Computed values

With r²SCAN, we obtain for tetragonal V$_2$FeNi (space group P4/mmm) a 3d-projected electron count per V site in the occupied bands of 3.9, a normalized first moment of the occupied V 3d projected density of states about E$_F$ of -2.23 eV, a 3d-projected electron count per Fe site in the occupied bands of 6.8, a normalized first moment of the occupied Fe 3d projected density of states about E$_F$ of -2.93 eV, a 3d-projected electron count per Ni site in the occupied bands of 8.7 and a normalized first moment of the occupied Ni 3d projected density of states about E$_F$ of -2.64 eV.
With r²SCAN, we obtain for orthorhombic La$_2$Ag$_2$Au (space group Amm2) a 5d-projected electron count per La site in the occupied bands of 2.3, a normalized first moment of the occupied La 5d projected density of states about E$_F$ of -2.08 eV, a 4f-projected electron count per La site in the occupied bands of 0.2, a normalized first moment of the occupied La 4f projected density of states about E$_F$ of -2.04 eV, a 4d-projected electron count per Ag site in the occupied bands of 9.7 and a normalized first moment of the occupied Ag 4d projected density of states about E$_F$ of -5.06 eV.
With r2SCAN+rVV10, we obtain for La5AgTe4 (space group Immm) a 5s-projected electron count per Te site in the occupied bands of 1.6, a normalized first moment of the occupied Te 5s projected density of states about E$_F$ of -12.08 eV, a 5p-projected electron count per Te site in the occupied bands of 4.3 and a normalized first moment of the occupied Te 5p projected density of states about E$_F$ of -3.82 eV.
Calculations on orthorhombic C$_7$H$_4$Cu$_2$N$_6$ (space group P2$_1$2$_1$2$_1$) with r2SCAN+rVV10 yield a 3d-projected electron count per Cu site in the occupied bands of 9.7, a mean energy of the filled copper 3d states measured from the valence band edge of -1.20 eV, a 2p-projected electron count per C site in the occupied bands of 2.5, a mean energy of the filled carbon 2p states measured from the valence band edge of -5.80 eV, a 2p-projected electron count per N site in the occupied bands of 3.3 and a mean energy of the filled nitrogen 2p states measured from the valence band edge of -5.49 eV.
Calculations on orthorhombic MnPd$_6$Zn$_5$ (space group Cmmm) with r²SCAN yield a 3d-projected electron count per Mn site in the occupied bands of 5.5, a normalized first moment of the occupied Mn 3d projected density of states about E$_F$ of -3.36 eV, a 4d-projected electron count per Pd site in the occupied bands of 9.5, a normalized first moment of the occupied Pd 4d projected density of states about E$_F$ of -3.36 eV, a 3d-projected electron count per Zn site in the occupied bands of 10 and a normalized first moment of the occupied Zn 3d projected density of states about E$_F$ of -7.48 eV.
Calculations on BaAl2Se4 (space group P4/nbm) with r2SCAN+rVV10 yield a 5p-projected electron count per Ba site in the occupied bands of 6.0, a mean energy of the filled barium 5p states measured from the valence band edge of -11.98 eV, a 3p-projected electron count per Al site in the occupied bands of 1.7, a 4p-projected electron count per Se site in the occupied bands of 4.8 and a mean energy of the filled selenium 4p states measured from the valence band edge of -1.56 eV.
Calculations on monoclinic Y$_2$V$_3$O$_9$ (space group P2$_1$) with r2SCAN+U yield a 4d-projected electron count per Y site in the occupied bands of 1.1, a mean energy of the filled yttrium 4d states measured from the valence band edge of -4.48 eV, a 3d-projected electron count per V site in the occupied bands of 2.9, a mean energy of the filled vanadium 3d states measured from the valence band edge of -3.91 eV, a 2p-projected electron count per O site in the occupied bands of 4.9 and a mean energy of the filled oxygen 2p states measured from the valence band edge of -3.97 eV.
Calculations on monoclinic C$_6$H$_4$CdN$_6$O$_8$Pb$_2$ (space group C2/c) with r2SCAN+rVV10 yield a 1s-projected electron count per H site in the occupied bands of 0.4 and a mean energy of the filled hydrogen 1s states measured from the valence band edge of -7.24 eV.
Calculations on orthorhombic C$_{17}$H$_{18}$OS$_2$ (space group Iba2) with r2SCAN+rVV10 yield a 2p-projected electron count per C site in the occupied bands of 2.9, a mean energy of the filled carbon 2p states measured from the valence band edge of -4.80 eV, a 1s-projected electron count per H site in the occupied bands of 0.7, a mean energy of the filled hydrogen 1s states measured from the valence band edge of -5.46 eV, a 2p-projected electron count per O site in the occupied bands of 4.6 and a mean energy of the filled oxygen 2p states measured from the valence band edge of -3.60 eV.
With r2SCAN+rVV10, we obtain for Cs2CdPH (space group P21/m) a 1s-projected electron count per H site in the occupied bands of 1.6 and a mean energy of the filled hydrogen 1s states measured from the valence band edge of -3.00 eV.
Calculations on C6H15Cl2N (space group P-1) with r2SCAN+rVV10 yield a 3p-projected electron count per Cl site in the occupied bands of 5.4 and a mean energy of the filled chlorine 3p states measured from the valence band edge of -1.16 eV.
With r2SCAN+rVV10, we obtain for C10H26Cl2MgN6O8 (space group P-1) a 2p-projected electron count per N site in the occupied bands of 3.7, a mean energy of the filled nitrogen 2p states measured from the valence band edge of -4.95 eV, a 1s-projected electron count per H site in the occupied bands of 0.5, a mean energy of the filled hydrogen 1s states measured from the valence band edge of -6.39 eV, a 2p-projected electron count per C site in the occupied bands of 2.6 and a mean energy of the filled carbon 2p states measured from the valence band edge of -5.57 eV.